DFT results

r2SCAN+rVV10 predicts that orthorhombic K$_{9}$BiP$_{4}$S$_{16}$ (space group P2$_{1}$2$_{1}$2, No. 18) has an electron band mass of 16.00 mₑ.
r²SCAN predicts that rhombohedral Th$_{3}$P$_{2}$N$_{2}$ (space group R$\bar{3}$m, No. 166) has an electron band mass of 0.75 mₑ.
r2SCAN+rVV10 gives trigonal Rb$_{2}$Pb$_{2}$AsP (space group P3m1, No. 156) an electron band mass of 0.25 mₑ.
r2SCAN+U+rVV10 gives trigonal TiCl$_{3}$ (space group P3$_{1}$, No. 144) an electron band mass of 14.00 mₑ.
r2SCAN+rVV10 predicts that trigonal Rb$_{2}$GdTmS$_{4}$ (space group P$\bar{3}$m1, No. 164) has an electron band mass of 0.68 mₑ.
r2SCAN+rVV10 predicts that K2BaCdAs2 (space group Pmc21) has an electron band mass of 0.15 mₑ.
r2SCAN+U predicts that monoclinic LaBi$_{3}$Fe$_{4}$O$_{12}$ (space group Pm, No. 6) has an electron band mass of 6.10 mₑ.
r2SCAN+rVV10 gives triclinic AgC$_{3}$O$_{2}$N$_{4}$H$_{3}$ (space group P$\bar{1}$, No. 2) an electron band mass of 3.20 mₑ.
r2SCAN+rVV10 predicts that monoclinic C$_{16}$H$_{16}$BrF$_{3}$O$_{2}$ (space group P2$_{1}$, No. 4) has an electron band mass of 15.00 mₑ.
r²SCAN predicts that orthorhombic LaMoB$_{4}$ (space group Pbam, No. 55) has an electron band mass of 0.66 mₑ.
r²SCAN predicts that tetragonal CeTa$_{4}$O$_{12}$ (space group I4/mmm, No. 139) has an electron band mass of 14.00 mₑ.
r²SCAN predicts that tetragonal MgAl$_{2}$SiN$_{4}$ (space group I$\bar{4}$2m, No. 121) has an electron band mass of 0.40 mₑ.
r²SCAN gives monoclinic Ag$_{2}$BiZnF$_{8}$ (space group P2/m, No. 10) an electron band mass of 3.60 mₑ.
r²SCAN predicts that trigonal LiVTeO$_{6}$ (space group P$\bar{3}$1c, No. 163) has an electron band mass of 1.10 mₑ.
r²SCAN predicts that trigonal Ra$_{3}$SrSn$_{2}$O$_{6}$ (space group P$\bar{3}$m1, No. 164) has an electron band mass of 0.66 mₑ.
r2SCAN+rVV10 gives trigonal NaInPaBr$_{6}$ (space group P$\bar{3}$1c, No. 163) an electron band mass of 21.00 mₑ.
r2SCAN+rVV10 gives orthorhombic NpBr$_{2}$Cl$_{2}$ (space group Cmmm, No. 65) an electron band mass of 15.00 mₑ.
r2SCAN+rVV10 gives rhombohedral KAc$_{2}$Cl$_{7}$ (space group R$\bar{3}$m, No. 166) an electron band mass of 1.70 mₑ.
r²SCAN predicts that TlRhMo2O8 (space group P-3m1) has an electron band mass of 3.00 mₑ.
r²SCAN predicts that monoclinic Er(SeO$_{3}$)F (space group P2$_{1}$/c, No. 14) has an electron band mass of 1.60 mₑ.
r²SCAN predicts that Fr2LiTlF6 (space group Fm-3m) has an electron band mass of 0.81 mₑ.
r²SCAN gives RaTc2O8 (space group C2/m) an electron band mass of 4.10 mₑ.
r2SCAN+U gives trigonal FeAl$_{2}$F$_{9}$ (space group P$\bar{3}$m1, No. 164) an electron band mass of 39.00 mₑ.
r2SCAN+U gives clinopyroxene SrCoGe$_{2}$O$_{6}$ an electron band mass of 0.40 mₑ.
r2SCAN+rVV10 predicts that triclinic C$_{17}$H$_{9}$ClO$_{3}$ (space group P$\bar{1}$, No. 2) has an electron band mass of 6.80 mₑ.
r2SCAN+U+rVV10 predicts that monoclinic KMn$_{2}$InCl$_{8}$ (space group C2/m, No. 12) has an electron band mass of 0.75 mₑ.
r²SCAN predicts that orthorhombic K$_{2}$Cu(CO$_{3}$)$_{2}$ (space group Fdd2, No. 43) has an electron band mass of 15.00 mₑ.
r²SCAN gives ZnAl2Se2S2 (space group Pm) an electron band mass of 0.24 mₑ.
r2SCAN+U gives MgV2O2F6 (space group P1) an electron band mass of 1.90 mₑ.
r²SCAN gives CsRb2SiF7 (space group P4/mbm) an electron band mass of 0.49 mₑ.
r2SCAN+rVV10 predicts that monoclinic Zn(NH$_{3}$)$_{2}$Se$_{4}$ (space group P2$_{1}$, No. 4) has an electron band mass of 0.60 mₑ.
r²SCAN predicts that orthorhombic Ca$_{2}$MgO$_{3}$ (space group Immm, No. 71) has an electron band mass of 0.65 mₑ.